At the MACE-MPA-0 (machine-learned potential) level, a neutral O interstitial defect (Oᵢ) in tetragonal ZnSe [I4̄m2] ((001) biaxial strain ε = +1.2%, 32-atom cell, Se-rich limit) shows a defect formation enthalpy ΔH_f of 0.01 eV.

At the DFT-LDA level, Se incorporated on the I sublattice (SeI) in orthorhombic KI [Immm] (doped at 1 in 16, biaxially strained by -2.25% in the (110) plane) shows a net spin magnetisation per cell of 1 Bohr magnetons and a highest spin moment of any atom of 0.787 Bohr magnetons.

At the DFT (PBEsol) level, monoclinic ordered ZrMo₁.₅W₀.₅N₃ [Cm] shows an atomic volume of 10.6 Å^3/atom.

According to PBE+D3(BJ), a trigonal InGaAlAs₃(112̄0) slab [P3m1] (slab thickness = 4.1 Å) has an EA of 3.48 eV.